Computed values

Crystal; Case; Method; Remark; Surface reaction energy ΔE, each adsorbate in its own cell [eV]
reaction Ir(C2H4)2(Cp)* → Ir(C2H4)(Cp)* + C2H4* on Ir(211) precovered with 4.4 CO per nm²; surface cell area 1.82 nm²; rev-vdW-DF2; "this method puts whole depositions too far uphill; an adsorbate's ring lies on the surface, and has nearly left its metal"; -1.11
Rh(cod)* + O* ⟶ Rh(cyclo[CH2CH2CHCHCH2CHCHCH])* + OH* over rhodium(100); cod: 1,5-cyclooctadiene; r²SCAN+rVV10//rev-vdW-DF2; this method puts whole depositions too far uphill; -0.12